Calculated properties

crystal  space group  functional  average electron effective mass [mₑ]
Ca2SnSe4 (calcium tin selenide)  Pnma  r2SCAN+rVV10  1.00
HgMnCl4 (mercury manganese chloride)  R-3m  r2SCAN+U+rVV10  0.65
C13H17BrN2O  P21  r2SCAN+rVV10  4.50
CsAgCu2Se2 (cesium silver copper selenide)  C2/m  r2SCAN+rVV10  0.60
Br4 Ge2 Hg1  Cm  r2SCAN+rVV10  0.63
BaSrMgSbAs  Cmc21  r2SCAN+rVV10  0.46
Ba2 O7 P2  Amm2  r2SCAN  0.68
Ba3YPtRuO9  C2/m  r2SCAN  2.90
As1 Ba1 Cr2 O10  P-1  r2SCAN  14.00
RbCrSe2 (rubidium chromium selenide)  R-3m  r2SCAN+rVV10  0.48
VS (vanadium sulfide)  Cmcm  r2SCAN  1.60
CaLaAgTe3 (calcium lanthanum silver telluride)  P2_1/m  r2SCAN+rVV10  0.43
LaPuBr6 (lanthanum plutonium bromide)  R-3  r2SCAN+rVV10  18.00
P1 Pb1 Se4 Tl1  Pna2_1  r2SCAN+rVV10  0.41
Na2BaMn(PO4)2  P-3m1  r2SCAN+U  0.53
C2H8Co3O10S2  P2_1/c  r2SCAN+rVV10  36.00
α-Hg2Te2O7  -  r2SCAN  1.50
PbUF6 (lead uranium fluoride)  Fm-3m  r2SCAN+U  6.60
Cs4CrS4 (cesium chromium sulfide)  P4_2/nmc  r2SCAN+rVV10  5.70
hexagonal YPO4  -  r2SCAN  0.77
As2 Na2 Se6 Sn1  P-3  r2SCAN+rVV10  0.29
VOF2  P1  r2SCAN+U  7.20
Ba2MgF6  P-3m1  r2SCAN  1.00
Tl2CoF4 (thallium cobalt fluoride)  C2/m  r2SCAN+U  0.58
Rb3SmEr2S6 (rubidium samarium erbium sulfide)  C2/m  r2SCAN+rVV10  0.54
Cu1 Fe3 Mn2 O24 P6  P1  r2SCAN+U  3.40
CsCeScS5  Cmcm  r2SCAN+rVV10  21.00
Ba2MgP2 (barium magnesium phosphide)  Cmc2_1  r2SCAN+rVV10  0.48
Bi1 Na1 S1 Se1  R3m  r2SCAN+rVV10  0.24
C22H26Cd2N8O18  P-1  r2SCAN+rVV10  8.60
BaGdCuTeSe2  Cmcm  r2SCAN+rVV10  0.66
TlTi2Br6 (thallium titanium bromide)  C2/m  r2SCAN+U+rVV10  3.70